First-principles data

crystal; space group; functional; result
Cd4HgSe2Te3; Imm2; GGA-PBEsol; atomic volume 31.8 Å³ per atom
trigonal SnSi5C6; P31m, #157; r²SCAN; lowest q = 0 optical phonon frequency ν_opt (minus sign if imaginary) 197.5 cm⁻¹